Task: estimate the HSE06 hybrid DFT result for the Cd_Ga–Mg_Ga center in gallium mononitride (charge -1, spin 1/2, about Cs symmetry, nucleus: N with 3 Ga at 1.90 to 1.93 Å and 1 Cd at 2.15 Å, 3.49 Å from the atom with the most spin, mean of 2 alike).
Answer: isotropic ¹⁴N hyperfine coupling a 2.75 MHz, axial ¹⁴N hyperfine coupling b (A∥ = a + 2b) 3.25 MHz, quadrupole coupling eQVzz/h of ¹⁴N -0.58 MHz, field-gradient asymmetry η 0.77, net spin on the atom (in its Voronoi cell) 0.060 electrons and net s spin on the atom (in its PAW sphere) 0.002 electrons